WC predicts that a neutral Pd-site vacancy (VPd) in Ba₄PdZn₃ (#25) (relative to the pure elements, supercell of 32 atoms) (remark: doubtful: it includes the strain energy of another functional's geometry) has a defect formation energy of 2.05 eV.

PBEsol gives a neutral Ge-site vacancy (VGe) in GeGa₄Se₇ (#7) (relative to the pure elements, supercell of 48 atoms) (remark: doubtful) a defect formation energy of 1.99 eV.

optB86b-vdW gives a neutral Cd-site vacancy (VCd) (next to 4 S) in Cd₆S₅Se (#21) (relative to the pure elements, supercell of 24 atoms) (remark: doubtful: it includes the strain energy of another functional's geometry) a defect formation energy of 3.90 eV.

PBEsol predicts that a neutral Mg-site vacancy (VMg) (site 1 of 4) in Mg₄CdZn₃O₈ (#1) (relative to the pure elements, supercell of 32 atoms) has a defect formation energy of 8.18 eV.